Computed values

HfFr$_2$F$_6$ [No. 164]; PET-MAD-S 1.6 (machine-learned potential); volume 22 Å³/atom
Zn$_3$Sn [No. 221]; HSE (remark: doubtful); mean Fermi velocity 14.02 10⁵ m/s
FeMnSe$_2$F$_2$ [No. 6]; LDA; theoretical band gap 0.0 eV
ZrTiCo2 [P4/mmm], P4/mmm order with 67% unlike pairs; GGA-PBEsol; net magnetic moment 0.3 μB/atom
rubidium orthosilicate [No. 2], -3% uniaxial strain along [100], other dimensions held; HSE06@PBE; theoretical band gap 4.5 eV
AgPd$_4$Mo [No. 47], +1.2% biaxial strain in the (010) plane; GGA-PBEsol; volume 15 Å³/atom
Ba3Sc4O9 [R-3], -1% biaxial strain in the (0001) plane; GGA-PBEsol; lattice constant a 5.699 Å; lattice constant c 23.81 Å; density 5.473 g/cm³; strain normal to the (0001) plane 0.491 %
Ti4Pd2Si3Ge [Amm2]; LAK (remark: doubtful: it includes the strain energy of another functional's geometry); formation energy -0.6 eV/atom
SnTiBa$_2$O$_6$ [No. 225], -0.75% biaxial strain in the (001) plane; rigid-ion Morse (force field); volume 13 Å³/atom
In$_2$Al$_3$AuSe$_8$ [No. 81]; PET-OMat-S (machine-learned potential); formation energy -0.6 eV/atom
silica [No. 230], +1.5% biaxial strain in the (111) plane; GGA-PBEsol; energy relative to the unstrained cell 3.251 meV/atom; mean in-plane stress, positive in tension 2.078 GPa
Zn$_6$CdSe$_7$ [No. 160]; GGA-PBEsol; volume 23 Å³/atom